First-principles data

At the r²SCAN with a full core hole level, an O atom (neighbours Ga at 1.96 Å (which has 5 O), Zn at 2.00 Å (4 O), In at 2.03 Å (5 O)) in a-InGaZnO$_{4}$ at a low density of 5.24 g/cm³ (non-defective cell, melt-quench realization 2, spectrum broadened by 1 eV, photon energies calibrated using the experimental ZnO peak) (remark: such values missed their lab check; a learned potential made the glass) shows an O K-edge absorption threshold (taken at a cross-section of 0.25 Mb) of 530.65 eV, a center of gravity of the O K-edge absorption from 528 to 548 eV of 538.69 eV, a position of the 1st of 3 absorption peaks at the O K edge of 534.3 eV, an E$_{peak}$ (O K-edge XAS, 2nd of 3 peaks) of 538.7 eV and a photon energy at the 3rd of 3 O K-edge absorption maxima of 540.2 eV.